## tetragonal Sc4Rh3Cu in P4/mmm, tetragonal
vdW-DF3-opt1 results
mean atomic volume: 16.3 Å³/atom

## tetragonal Cr5Ir in P4/mmm, tetragonal
r²SCAN results
remark: doubtful
mean atomic volume: 13.2 Å³/atom

## triclinic SrAs2Se3S in P1, triclinic, P1 configuration, 54% heteroatomic pairs
GGA-PBEsol results
mean atomic volume: 27.3 Å³/atom

## cubic Ni2SiSe4 in Fd-3m, cubic
WC results
mean atomic volume: 18.5 Å³/atom